compound; system; method; on-site IFC of Mg (softest axis) [eV/Å²]; intermediate principal on-site spring constant k_mid of magnesium [eV/Å²]; on-site IFC of Mg (stiffest axis) [eV/Å²]
2H-AlN; Mg_i defect, zero net charge; r²SCAN; 12.5; 13.4; 19.1